Calculated properties

Crystal & Symmetry & Functional & States at the Fermi level [per eV per atom] \\
\hline
La$_5$AgIn$_4$ & P4/mmm, tetragonal & r2SCAN meta-GGA & 0.60 \\
SrMgSn & P4/nmm & r2SCAN meta-GGA & 0.040 \\
Mg$_8$IrGe$_2$ & C2/m, monoclinic & r2SCAN meta-GGA & 0.21 \\
Ag$_4$In$_2$Ga & P3m1, trigonal & r2SCAN meta-GGA & 0.31 \\